Relaxed structures from a DFT study of CHCHCH adsorbed on Ni-terminated δ-Ni2Si(100) (axes b < a < c) precovered with 19.1 Si per nm²

They can include metastable forms and reference structures, such as a clean host or a free molecule. Learned potentials proposed many of the starting structures, and made any amorphous part.

A slab (C3H3Ni48Si44), relaxed in rev-vdW-DF2 with the first 32 atoms held:
98
Lattice="10.2355 0 0 -0.551 10.2207 0 0 0 25" pbc="T T F"
Ni 0.311 1.679 6
Ni 7.85 4.234 6
Ni 5.154 6.789 6
Ni 2.457 9.344 6
Ni 4.737 0.949 6.646
Ni 2.041 3.504 6.646
Ni 9.58 6.059 6.646
Ni 6.883 8.614 6.646
Si 9.008 0.055 6.872
Si 6.311 2.61 6.872
Si 3.615 5.165 6.872
Si 0.918 7.72 6.872
Si 2.542 1.332 7.232
Si -0.155 3.887 7.232
Si 7.384 6.443 7.232
Si 4.687 8.998 7.232
Ni 8.507 2.226 7.459
Ni 5.81 4.782 7.459
Ni 3.114 7.337 7.459
Ni 0.417 9.892 7.459
Ni 6.777 0.401 8.104
Ni 4.081 2.956 8.104
Ni 1.384 5.511 8.104
Ni 8.923 8.067 8.104
Ni 0.762 2.154 8.508
Ni 8.3 4.709 8.508
Ni 5.604 7.264 8.508
Ni 2.907 9.819 8.508
Ni 9.268 0.329 9.154
Ni 6.571 2.884 9.154
Ni 3.874 5.439 9.154
Ni 1.178 7.994 9.154
Si 4.985 1.21 9.251
Si 9.85 6.344 9.332
Si 2.298 3.796 9.374
Si 7.166 8.902 9.417
Si 8.79 2.508 9.666
Si 6.09 5.072 9.664
Si 3.393 7.611 9.7
Si 0.662 10.173 9.709
Ni 2.795 1.611 9.908
Ni 7.651 6.743 9.949
Ni 4.964 9.284 9.931
Ni 0.124 4.167 9.96
Ni 4.473 3.514 10.63
Ni 7.355 0.83 10.707
Ni 1.86 6.085 10.686
Ni 9.44 8.59 10.72
Ni 7.895 4.264 10.976
Ni 5.088 6.587 11.134
Ni 2.319 9.196 11.065
Ni 0.089 1.563 11.18
Ni 4.706 0.925 11.544
Si 6.315 2.638 11.514
Ni 9.654 6.117 11.623
Ni 1.933 3.354 11.687
Ni 6.737 8.522 11.756
Si 3.496 5.037 12.008
Si 2.482 1.129 12.108
Si 4.487 8.947 12.124
Si 8.347 10.147 12.143
Si 9.946 3.91 12.19
Si 7.455 6.31 12.161
Si 0.95 7.73 12.245
Ni 3.205 7.225 12.785
Ni 0.347 9.927 12.829
Ni 8.225 2.442 12.881
Ni 6.203 4.477 12.975
Ni 3.961 2.974 13.244
Ni 1.379 5.436 13.166
Ni 8.876 8.012 13.21
Ni 6.891 0.271 13.469
Si 5.325 6.587 13.487
Si 0.138 1.767 13.57
Si 4.519 0.646 13.782
Si 6.188 2.419 14.139
Si 1.774 3.318 14.213
Si 9.58 6.001 14.173
Si 6.773 8.22 14.289
Si 8.091 4.219 14.409
Si 4.71 4.629 14.793
Si 3.227 8.419 14.789
Si 1.534 10.026 14.869
Si 8.515 1.19 15.02
Si 2.851 6.113 14.962
Si 9.479 9.537 15.022
Si 3.268 1.821 15.378
Si 5.197 9.594 15.377
Si 0.928 4.977 15.695
Si 8.522 7.51 15.734
Si 5.847 3.228 16.313
Si 8.25 3.105 16.565
C 4.367 2.136 16.953
C 5.144 10.168 17.14
C 4.988 0.98 17.659
H 3.768 2.744 17.653
H 5.607 9.477 17.856
H 4.932 1.045 18.753

A slab (C3H3Ni48Si44), relaxed in rev-vdW-DF2 with the first 32 atoms held:
98
Lattice="10.2355 0 0 -0.551 10.2207 0 0 0 25" pbc="T T F"
Ni 0.311 1.679 6
Ni 7.85 4.234 6
Ni 5.154 6.789 6
Ni 2.457 9.344 6
Ni 4.737 0.949 6.646
Ni 2.041 3.504 6.646
Ni 9.58 6.059 6.646
Ni 6.883 8.614 6.646
Si 9.008 0.055 6.872
Si 6.311 2.61 6.872
Si 3.615 5.165 6.872
Si 0.918 7.72 6.872
Si 2.542 1.332 7.232
Si -0.155 3.887 7.232
Si 7.384 6.443 7.232
Si 4.687 8.998 7.232
Ni 8.507 2.226 7.459
Ni 5.81 4.782 7.459
Ni 3.114 7.337 7.459
Ni 0.417 9.892 7.459
Ni 6.777 0.401 8.104
Ni 4.081 2.956 8.104
Ni 1.384 5.511 8.104
Ni 8.923 8.067 8.104
Ni 0.762 2.154 8.508
Ni 8.3 4.709 8.508
Ni 5.604 7.264 8.508
Ni 2.907 9.819 8.508
Ni 9.268 0.329 9.154
Ni 6.571 2.884 9.154
Ni 3.874 5.439 9.154
Ni 1.178 7.994 9.154
Si 5.006 1.222 9.316
Si 2.3 3.78 9.271
Si 9.842 6.336 9.303
Si 7.138 8.89 9.3
Si 8.765 2.515 9.685
Si 6.069 5.057 9.698
Si 3.39 7.616 9.698
Si 0.676 10.168 9.728
Ni 2.813 1.618 9.889
Ni 0.109 4.171 9.915
Ni 7.643 6.716 9.903
Ni 4.958 9.28 9.942
Ni 1.857 6.021 10.646
Ni 9.385 8.528 10.627
Ni 7.238 0.945 10.677
Ni 4.59 3.446 10.665
Ni 0.231 1.669 11.075
Ni 7.768 4.156 11.079
Ni 5.113 6.728 11.087
Ni 2.445 9.286 11.053
Ni 2.046 3.51 11.542
Ni 4.749 0.959 11.614
Ni 9.568 6.053 11.582
Ni 6.869 8.619 11.593
Si 8.974 0.006 11.878
Si 3.571 5.135 11.929
Si 0.89 7.659 11.972
Si 2.51 1.302 12.099
Si 6.259 2.571 12.078
Si -0.204 3.878 12.149
Si 7.346 6.386 12.127
Si 4.64 8.972 12.187
Ni 0.418 9.848 12.463
Ni 3.1 7.31 12.636
Ni 8.512 2.196 12.662
Ni 5.756 4.796 12.669
Ni 1.272 5.43 13.208
Ni 8.835 7.904 13.231
Ni 3.978 2.864 13.253
Ni 6.658 0.349 13.359
Si 0.245 1.468 13.726
Si 7.72 4.123 13.702
Si 4.35 0.666 13.936
Si 1.776 3.246 13.884
Si 6.631 8.302 13.895
Si 4.96 6.63 14.008
Si 2.182 9.13 14
Si 9.396 5.822 14.138
Si 8.287 1.61 14.841
Si 5.023 4.378 14.849
Si -0.033 9.562 14.788
Si 2.85 7.087 15.001
Si 1.85 5.058 15.557
Si 8.688 7.963 15.631
Si 6.999 9.767 15.698
Si 5.739 1.044 15.776
Si 3.272 3.043 15.765
Si 6.755 3.235 15.973
Si 9.885 4.842 16.328
Si 9.264 2.602 16.818
C 7.628 3.374 17.649
C 8.967 5.488 17.816
C 7.941 4.699 18.233
H 9.129 6.459 18.29
H 7.124 2.706 18.364
H 7.311 5.026 19.07

A slab (Ni48Si44), relaxed in rev-vdW-DF2 with the first 32 atoms held:
92
Lattice="10.2355 0 0 -0.551 10.2207 0 0 0 25" pbc="T T F"
Ni 0.311 1.679 6
Ni 7.85 4.234 6
Ni 5.154 6.789 6
Ni 2.457 9.344 6
Ni 4.737 0.949 6.646
Ni 2.041 3.504 6.646
Ni 9.58 6.059 6.646
Ni 6.883 8.614 6.646
Si 9.008 0.055 6.872
Si 6.311 2.61 6.872
Si 3.615 5.165 6.872
Si 0.918 7.72 6.872
Si 2.542 1.332 7.232
Si -0.155 3.887 7.232
Si 7.384 6.443 7.232
Si 4.687 8.998 7.232
Ni 8.507 2.226 7.459
Ni 5.81 4.782 7.459
Ni 3.114 7.337 7.459
Ni 0.417 9.892 7.459
Ni 6.777 0.401 8.104
Ni 4.081 2.956 8.104
Ni 1.384 5.511 8.104
Ni 8.923 8.067 8.104
Ni 0.762 2.154 8.508
Ni 8.3 4.709 8.508
Ni 5.604 7.264 8.508
Ni 2.907 9.819 8.508
Ni 9.268 0.329 9.154
Ni 6.571 2.884 9.154
Ni 3.874 5.439 9.154
Ni 1.178 7.994 9.154
Si 4.979 1.213 9.254
Si 9.851 6.349 9.328
Si 7.161 8.887 9.35
Si 2.304 3.8 9.387
Si 8.788 2.51 9.682
Si 6.078 5.072 9.673
Si 3.381 7.601 9.714
Si 0.674 10.178 9.697
Ni 2.792 1.616 9.927
Ni 0.119 4.175 9.942
Ni 7.65 6.73 9.947
Ni 4.953 9.267 9.898
Ni 7.322 0.814 10.621
Ni 4.471 3.532 10.657
Ni 1.86 6.076 10.703
Ni 9.464 8.59 10.7
Ni 7.853 4.237 11.02
Ni 2.311 9.203 11.09
Ni 0.139 1.569 11.159
Ni 5.057 6.556 11.178
Ni 4.685 0.895 11.541
Si 6.31 2.589 11.527
Ni 9.598 6.127 11.611
Ni 6.762 8.514 11.644
Ni 1.919 3.376 11.694
Si 8.365 10.159 12.047
Si 2.496 1.159 12.143
Si 3.47 5.053 12.077
Si 4.514 8.927 12.099
Si 9.948 3.92 12.162
Si 7.381 6.33 12.175
Si 0.905 7.736 12.246
Ni 8.346 2.336 12.778
Ni 5.939 4.562 12.834
Ni 3.142 7.287 12.802
Ni 0.369 9.944 12.875
Ni 6.776 0.288 13.183
Ni 3.934 2.982 13.248
Ni 1.294 5.457 13.164
Ni 8.844 8.06 13.181
Si 0.161 1.755 13.599
Si 5.217 6.622 13.592
Si 4.487 0.637 13.841
Si 6.118 2.462 14.022
Si 7.886 4.261 14.098
Si 1.764 3.358 14.242
Si 9.469 6.006 14.18
Si 6.693 8.339 14.16
Si 8.269 1.053 14.89
Si 4.579 4.66 14.897
Si 2.779 6.223 14.946
Si 3.348 8.54 14.851
Si 1.616 10.143 14.924
Si 9.504 9.609 15.008
Si 3.403 2.058 15.472
Si 5.404 9.849 15.547
Si 0.869 5.064 15.671
Si 8.426 7.608 15.653
Si 7.223 2.94 16.029
Si 4.963 3.417 16.934
